According to DFT-r2SCAN, the (100) surface of CaRuRhC2 [I-4m2] (14.8 Å film) has a mean distance to the nearest neighbour of 2.175 Å, a distance between the film's outermost nuclei of 14.39 Å and a shortest distance between two atoms of 1.848 Å.
According to DFT-r2SCAN, a (110)-oriented surface of tetragonal AlSc2Y [P4mm] (4.7 Å film) has a mean distance to the nearest neighbour of 2.950 Å, a distance between the film's outermost nuclei of 2.557 Å and a shortest distance between two atoms of 2.855 Å.
At the DFT-PBEsol level, a (101)-oriented surface of tetragonal AgDySb2 [P4/nmm] (7.9 Å film) shows a mean distance to the nearest neighbour of 2.872 Å, a distance between the film's outermost nuclei of 7.549 Å and a shortest distance between two atoms of 2.706 Å.
At the DFT-PBEsol level, a (11-20)-oriented surface of trigonal HgCdSSe [P3m1] (4.2 Å film) shows a mean distance to the nearest neighbour of 2.471 Å, a distance between the film's outermost nuclei of 2.754 Å and a shortest distance between two atoms of 2.426 Å.
At the HSE06+D3 level, an ultrathin sheet of monoclinic ScSb3Se4Te2 [Pm] (1 layer) shows a mean distance to the nearest neighbour of 2.763 Å, a height between the outermost atoms of 6.873 Å, a lattice constant a of 4.028 Å and a lattice constant b of 7.086 Å.
At the DFT-r2SCAN level, a (101)-oriented surface of tetragonal Sr2Sb2Te [I4/mmm] (8.3 Å film) shows a mean distance to the nearest neighbour of 3.127 Å, a distance between the film's outermost nuclei of 6.721 Å and a shortest distance between two atoms of 2.938 Å.
According to DFT-r2SCAN, a (100)-oriented surface of tetragonal ZnPdPtSc [I-4m2] (8.2 Å film) has a mean distance to the nearest neighbour of 2.664 Å, a distance between the film's outermost nuclei of 6.604 Å and a shortest distance between two atoms of 2.622 Å.
According to DFT-r2SCAN, a (110)-oriented surface of tetragonal Sn4CdSe5 [I4/mmm] (11.8 Å film) has a mean distance to the nearest neighbour of 2.704 Å, a distance between the film's outermost nuclei of 9.190 Å and a shortest distance between two atoms of 2.645 Å.
According to DFT-r2SCAN, a (101)-oriented surface of tetragonal GaTi5Sb2 [I4/mcm] (11.5 Å film) has a mean distance to the nearest neighbour of 2.694 Å, a distance between the film's outermost nuclei of 10.34 Å and a shortest distance between two atoms of 2.608 Å.
According to DFT-r2SCAN, a (110)-oriented surface of tetragonal Pt5Rh [P4/mmm] (5.8 Å film) has a mean distance to the nearest neighbour of 2.705 Å, a distance between the film's outermost nuclei of 3.837 Å and a shortest distance between two atoms of 2.661 Å.
According to HSE06+D3, an ultrathin sheet of monoclinic SnHfSe4 [P2_1/m] (1 layer) has a mean distance to the nearest neighbour of 2.657 Å, a height between the outermost atoms of 3.284 Å, a lattice constant a of 3.771 Å and a lattice constant b of 13.15 Å.
At the DFT-r2SCAN level, a (100)-oriented surface of tetragonal hafnium oxide (5.3 Å film) (remark: doubtful: the cell's symmetry or starting geometry may have kept it from a lower structure) shows a mean distance to the nearest neighbour of 2.059 Å, a distance between the film's outermost nuclei of 3.744 Å and a shortest distance between two atoms of 2.025 Å.
At the DFT-r2SCAN level, a (11-20)-oriented surface of rhombohedral SnGe4S2Te3 [R3m] (6.1 Å film) shows a mean distance to the nearest neighbour of 2.540 Å, a distance between the film's outermost nuclei of 4.215 Å and a shortest distance between two atoms of 2.180 Å.
At the DFT-r2SCAN level, a (100)-oriented surface of tetragonal Mg2BaGe2 [I4/mmm] (9.2 Å film) shows a mean distance to the nearest neighbour of 2.803 Å, a distance between the film's outermost nuclei of 7.049 Å and a shortest distance between two atoms of 2.505 Å.
According to DFT-PBEsol, a (101)-oriented film of CaGe3 (about 13 Å thick, with Ga for the outermost Ge) has a mean distance to the nearest neighbour of 2.731 Å, a height between the outermost atoms of 11.82 Å and a distance from a replaced site to the nearest atom of the rest of the film of 2.666 Å.
At the DFT-r2SCAN level, a (100)-oriented surface of orthorhombic Ag3Au2 [Fdd2] (9.7 Å film) shows a mean distance to the nearest neighbour of 2.799 Å, a distance between the film's outermost nuclei of 7.331 Å and a shortest distance between two atoms of 2.788 Å.
According to DFT-r2SCAN, a (010)-oriented surface of monoclinic InTi3N [C2/m] (6.2 Å film) has a mean distance to the nearest neighbour of 2.197 Å, a distance between the film's outermost nuclei of 4.556 Å and a shortest distance between two atoms of 1.959 Å.
According to DFT-r2SCAN, a (10-11)-oriented surface of rhombohedral Sn4Cu2Ag [R-3m] (11.2 Å film) has a mean distance to the nearest neighbour of 2.673 Å, a distance between the film's outermost nuclei of 9.695 Å and a shortest distance between two atoms of 2.620 Å.
At the DFT-r2SCAN level, the (100) surface of Hf2IrSi2 [Immm] (7.5 Å film) shows a mean distance to the nearest neighbour of 2.537 Å, a distance between the film's outermost nuclei of 5.928 Å and a shortest distance between two atoms of 2.341 Å.
According to DFT-r2SCAN, a (110)-oriented surface of monoclinic Sn4AuSb2 [C2/m] (7.9 Å film) has a mean distance to the nearest neighbour of 2.758 Å, a distance between the film's outermost nuclei of 7.571 Å and a shortest distance between two atoms of 2.705 Å.
According to DFT-r2SCAN, the (110) surface of InGaNAs [Pmc21] (9.9 Å film) has a mean distance to the nearest neighbour of 2.098 Å, a distance between the film's outermost nuclei of 8.734 Å and a shortest distance between two atoms of 1.824 Å.
At the DFT-HSE06 level, a (001)-oriented surface of cubic IrPTe [P2_13] (9.0 Å film) shows a mean distance to the nearest neighbour of 2.378 Å, a distance between the film's outermost nuclei of 7.620 Å and a shortest distance between two atoms of 2.275 Å.
At the DFT-r2SCAN level, a (110)-oriented surface of cubic RhLaBa2O6 [Fm-3m] (6.0 Å film) shows a mean distance to the nearest neighbour of 2.134 Å, a distance between the film's outermost nuclei of 4.799 Å and a shortest distance between two atoms of 1.829 Å.
At the DFT-PBEsol level, a (001) film of Sc3Ga2N5 (about 8 Å thick ({110} on the underlying cubic axes), with Sb for the outermost N) shows a mean distance to the nearest neighbour of 2.282 Å, a height between the outermost atoms of 9.614 Å and a distance from a replaced site to the nearest atom of the rest of the film of 2.842 Å.